DFT results

rigid-ion Morse (force field) gives ordered Ba₀.₅Sr₀.₅ZrO₃ (space group P4/mmm, no. 123) (remark: without LO-TO splitting) a highest phonon wavenumber at q = 0 (without LO–TO splitting) of 871 1/cm.

PBE+D3(BJ) gives SnSTe (space group P3m1, no. 156) a cell volume per atom of 26 Å3/atom.

SevenNet-l3i5 (machine-learned potential) gives Pb₄SnS₄Se (space group R3m, no. 160) ((11-20) in-plane biaxial strain of -1.6%) a cell volume per atom of 27 Å3/atom.

PBEsol predicts that Ba2Ag2CSe (space group P-6m2) has a cell volume per atom of 24 Å3/atom.

PW91 gives InGaSb2 (space group P3m1) a ΔHf of -0.1 eV atom⁻¹.

vdW-DF-C09 predicts that Fe₉PtPd₂ (space group P4/mmm, no. 123) has a magnetic moment per atom of 2.1 μB/atom.

PBEsol predicts that alpha-cristobalite SiO2 (space group P41212) has an electron effective mass of 0.54 mₑ. In experiments on SiO2 (amorphous), the electron mass is 0.5 m_e (film, tunnelling effective mass, thermally grown thin oxide, Fowler-Nordheim tunnelling).

PET-OMat-S (machine-learned potential) predicts that Sr2AlFeO6 (space group P4/mmm) has a VRH shear modulus G of 80.87 GPa, a VRH Young's modulus of 199.5 GPa, an elastic stiffness constant C11 of 229.5 GPa, an elastic stiffness constant C12 of 72.69 GPa, an elastic stiffness constant C13 of 75.74 GPa and an elastic stiffness constant C33 of 216.5 GPa.